{"formula": "Li4AgCl5", "sg": "I4/mmm", "case": "carriers: both", "xc": "a calculation of masses (PBEsol's bands fitted to HSE06's, with spin-orbit coupling only for holes)", "remark": "or more", "mh* in the heaviest direction (HSE06) [mₑ]": 50}